## Si_3≡Si• + O near the HfO$_2$/Si(001) interface, d = 0.7 Å into Si, interface 2: lower Si(001)/HfO$_2$
HISS results
remark: one site in one model; the site was built around H, so may be tight; a lower structure may be missing; the passivant also bonds to other atoms; not checked against measurements
passivation reaction energy (negative if exothermic) exchanging atoms with O2 molecules (Fermi level at mid-gap of Si): -5.01 eV
passivation reaction energy (negative if exothermic) from H2O, releasing H2 (Fermi level at mid-gap of Si): -2.25 eV

## a Ge dangling bond (backed by three Ge) with added O near the interface of GeO2 on Ge(001), 1.4 Å into the Ge from interface 2
r²SCAN results
remark: one site in one model; the site was built around H, so may be tight; a lower structure may be missing; the passivant also bonds to other atoms; not checked against measurements
passivation reaction energy (negative if exothermic) exchanging atoms with O2 molecules (Fermi level at mid-gap of Ge): -2.11 eV
passivation reaction energy (negative if exothermic) from H2O, releasing H2 (Fermi level at mid-gap of Ge): 0.37 eV

## near-interface V_N plus O for SiO$_2$ on Si$_3$N$_4$, 1.1 Å into the a-SiO$_2$ from interface 1
HISS results
remark: one site in one model; the defect moves or rebonds away from this site; its rebonding leaves an atom further out short of a bond; not checked against measurements
passivation reaction energy (negative if exothermic) exchanging atoms with O2 molecules (Fermi level at mid-gap of amorphous Si3N4): -4.23 eV
passivation reaction energy (negative if exothermic) from H2O, releasing H2 (Fermi level at mid-gap of amorphous Si3N4): -1.48 eV

## As dangling bond (backed by one As, one Ga and one In) with added O near the interface of Al$_2$O$_3$ on As-terminated In$_{0.5}$Ga$_{0.5}$As(001), at a depth of 0.9 Å in In$_{0.5}$Ga$_{0.5}$As, measured from interface 1 between its upper As-terminated (001) face and Al$_2$O$_3$
HISS results
remark: one site in one model; the site was built around H, so may be tight; a lower structure may be missing; the passivant also bonds to other atoms; not checked against measurements
passivation reaction energy (negative if exothermic) exchanging atoms with O2 molecules (Fermi level at mid-gap of In0.5Ga0.5As): -2.91 eV
passivation reaction energy (negative if exothermic) from H2O, releasing H2 (Fermi level at mid-gap of In0.5Ga0.5As): -0.15 eV